Calculated properties

compound	symmetry	system	method	remark	result
hydroxylated m-HfO2(-111) with terminal and bridging OH coverages of 2.3 and 2.3 nm⁻²	-	F atom (bonded to C, and to Hf of the surface) of intact adsorbed hexafluoroacetylacetone (enol), adsorbed at a surface density of 0.76 × 10¹⁴ per cm²	r2SCAN on r2SCAN+rVV10 geometries	at best metastable, as a reacted form is lower; a bond of the surface opens	Bader charge of F (ground state) -0.68 e; Bader charge of F (with the core hole, counting its charge) 0.03 e; adsorbate's gain of Bader electrons with the core hole (which overstates the charge transfer) 0.12
cubic LuAl3	Pm-3m	atomic site-swapping disorder, LRO parameter 0.00, ordered = 1, random = 0	PBEsol	the lattice partly rebuilt itself on relaxing; a cell changed shape, which a film might not allow	shortest distance from Lu to the nearest Lu 3.06 Å; shortest distance from Lu to the nearest Al 2.78 Å; shortest distance from Al to the nearest Al 2.52 Å
Mg_Zn at the 180° domain wall parallel to (11-20) in hexagonal wurtzite ZnO	-	armchair IDB, q = 0, 116 Å² of boundary per defect	PBEsol on r2SCAN+rVV10 geometries	not checked against measurements	binding energy to the wall (positive if they attract) 0.009 eV; size of its energy difference between the two domains 0.000 eV
Ru(0001) with a 1 ML pseudomorphic Ag cap	-	-	r2SCAN+rVV10	the added element's arrangement is assumed	work function 4.68 eV
CuAl2	I4/mcm	off-center Zr on Cu's site	RPBE	not checked against measurements; a host atom left its site as it relaxed; may depend on the cell's size	formation energy relative to that of Zr's most stable site (extreme Cu-rich limit, where a native defect costs no energy) 2.49 eV; formation energy relative to that of Zr's most stable site (extreme Al-rich limit, where a native defect costs no energy) 1.36 eV; formation energy relative to that of Zr's most stable site (chemical potentials midway between their two extremes) 1.92 eV
amorphous InGaZnO4 of low density (4.75 g/cm³)	-	O atom (bonded to 2 In, 1 Ga and 1 Zn at 1.88 to 2.36 Å), defect-free, quenched sample 1	r2SCAN with semicore states	such values missed their lab check; a learned potential made the glass	quadrupole coupling C_Q of ¹⁷O 4.17 MHz
the gas-phase dissociative electron attachment e⁻ + SnH(NMe2)2 → SnH(NMe2)⁻ + NMe2	-	-	PBE0-D3(BJ)//ωB97X-D3(BJ)	not checked against measurements	thermochemical threshold energy at 0 K 0.34 eV
gaseous WO2(NMe2)2	-	name: bis(dimethylamido)dioxotungsten	ωB97M-V//ωB97X-D3(BJ)	-	W 5d share of the extra electron's orbital in the relaxed anion 62 %; O 2p share of the extra electron's orbital in the relaxed anion 12 %; N 2p share of the extra electron's orbital in the relaxed anion 9 %; W 6s share of the extra electron's orbital in the relaxed anion 6 %; root-mean-square radius of the extra electron's orbital in the relaxed anion 1.7 Å
gaseous SiBr2⁻	-	doublet, anion of: dibromosilylene	ωB97X-D3(BJ)	-	Hirshfeld charge on the Si atom -0.27 e; Hirshfeld charge on each Br atom -0.36 e; Hirshfeld spin population on the Si atom 0.83; Hirshfeld spin population on each Br atom 0.09
ZnO	-	N_i, total magnetic moment 1 μB for q = +2 and 2 μB for q = +1, metastable configuration at q = +2	HISS + one-dimensional multiphonon theory with HSE06 coupling	one charge is never the lowest (negative U); other routes probably dominate; such values missed their lab check badly, and real capture can be far faster	direct multiphonon capture cross-section at 300 K (hole capture at charge +1) 5.2e-24 cm²
(Y, Mo) co-doped monoclinic ZrO2 (P21/c) with 12.5% Y and 6.25% Mo on the cation sites	-	fully relaxed, single Zr26Y4Mo2O64 SQS	r2SCAN+rVV10	-	mean static permittivity (at fixed strain) 21.1; lowest principal static permittivity (at fixed strain) 16.8; middle principal static permittivity (at fixed strain) 22.3; highest principal static permittivity (at fixed strain) 24.2
β-Si3N4(0001) slab carrying 6.0 OH and 6.0 NH surface groups per nm²	-	reaction O-[C4H12NSi]* + HfCl4 → O-HfCl3* + [C4H12NSi]Cl at a full inhibitor layer of bis(dimethylamino)dimethylsilane (bound by SiMe2(NMe2)2 + H* → SiC4H12N* + C2H7N; 2.0 per nm²), A = 1.50 nm², P = 10 Pa	transition-state theory on rev-vdW-DF2//r2SCAN+rVV10	not checked against measurements; the slab has a lower form; with estimated vibrations	log10 of the rate constant of the reaction from the adsorbed state in s⁻¹ (250 °C) -10.4